DFT results

Q: What does DFT-PBEsol give for neutral V$_{Nb}$ in Heusler NbNi$_2$Sn (32-atom supercell, referenced to the pure elements)?
A: The defect formation energy is 0.40 eV.

Q: What does rev-vdW-DF2 give for a neutral Sn vacancy in SnGePbSi5 (Cm) (32-atom cell, from the pure elements) (remark: doubtful: it includes the strain energy of another functional's geometry)?
A: The defect formation energy is 0.87 eV.